Calculated properties

4H-silicon carbide in P6_3mc, substitutional Al impurity at the C site, on the hexagonal site of C, net spin 1 μB at charge 0 and 0 μB at charge -1, in a metastable form at charge -1 by DFT (r2SCAN) (remark: the same atoms are lower as another defect; such values missed their lab check) → photoluminescence linewidth at 0 K for recombination of a conduction-band electron with the defect in charge state 0 0.37 eV, emission FWHM at 0 K for hole capture in charge state -1 0.36 eV